Cs6BiSbTe6 (R3m)
functional: DFT-r2SCAN
energy of formation: -0.96 eV per atom

Ir-In compound IrIn2 (Fm-3m)
functional: DFT-r2SCAN
energy of formation: -0.29 eV per atom

K2PbCl4 (potassium lead chloride) (C2/m)
functional: PET-OMat-S (machine-learned potential)
energy of formation: -1.77 eV per atom

Pt-Cu-Al compound Pt4CuAl5 (P4/mmm)
functional: rSCAN
remark: doubtful: it includes the strain energy of another functional's geometry
energy of formation: -0.82 eV per atom

Ca3Ga4Si2 (calcium gallium silicide) (C2/m)
functional: DFT-r2SCAN
energy of formation: -0.57 eV per atom

1T-Se2Ta
functional: r2SCAN+D3(BJ)
energy of formation: -0.90 eV per atom

Tl2Al3P3S3 (Pmm2)
functional: DFT-r2SCAN
energy of formation: -0.52 eV per atom

Y-Ru-Hg compound YRu2Hg3 (P6/mmm)
functional: PET-OMat-S (machine-learned potential)
energy of formation: 0.31 eV per atom

Hg3ZnS4 (mercury zinc sulfide) (Amm2), Ima2 ordering
functional: PET-OMat-S (machine-learned potential)
energy of formation: -0.28 eV per atom

AuSbTe (C2/c)
functional: r2SCAN+SOC
remark: doubtful: it includes the strain energy of another functional's geometry
energy of formation: -0.13 eV per atom

Au-In-Sn compound Au2InSn (R3m)
functional: RPA@r2SCAN
remark: doubtful: it includes the strain energy of another functional's geometry
energy of formation: -0.08 eV per atom

Cr-Co-Cu compound Cr2Co3Cu (P4/mmm)
functional: OFR2
remark: doubtful: it includes the strain energy of another functional's geometry
energy of formation: 0.14 eV per atom

Mg2Ni3Si (magnesium nickel silicide) (R-3m)
functional: DFT-r2SCAN
energy of formation: -0.45 eV per atom

Ti-Ag-Al compound Ti2Ag3Al3 (Pmmm)
functional: mBEEF
remark: doubtful: it includes the strain energy of another functional's geometry
energy of formation: -0.22 eV per atom

Rb3TlNa2Li2Te4 (Fmm2)
functional: PBEsol+D3(BJ)
remark: doubtful: it includes the strain energy of another functional's geometry
energy of formation: -0.96 eV per atom

UMn2Ge2 (uranium manganese germanide) (I4/mmm)
functional: DFT-PBEsol
energy of formation: -0.15 eV per atom

CrTi5ZrN7 (chromium titanium zirconium nitride) (R3m)
functional: DFT-PBEsol
energy of formation: -1.70 eV per atom

Lu-Co compound LuCo (Pm-3m)
functional: SCAN
remark: doubtful: it includes the strain energy of another functional's geometry
energy of formation: -0.31 eV per atom

Cu-In compound Cu3In (Fm-3m)
functional: DFT-PBEsol
energy of formation: 0.01 eV per atom

Ta-W-Co-Ni compound Ta2WCo5Ni4 (Pmm2)
functional: DFT-r2SCAN
remark: doubtful: it includes the strain energy of another functional's geometry
energy of formation: -0.09 eV per atom

Zr3CrSi4C8 (P1)
functional: SevenNet-l3i5 (machine-learned potential)
energy of formation: -0.06 eV per atom

Zr5PbSe8 (zirconium lead selenide) (C2/m)
functional: PET-MAD-S 1.6 (machine-learned potential)
remark: doubtful: it includes the strain energy of another functional's geometry
energy of formation: -1.31 eV per atom

In3AlAs4 (Pm), P1 order with 42% unlike pairs
functional: DFT-r2SCAN
energy of formation: -0.43 eV per atom

Ru-Rh-Ni-Al compound RuRhNi3Al5 (P4mm)
functional: SCAN
remark: doubtful: it includes the strain energy of another functional's geometry
energy of formation: -0.92 eV per atom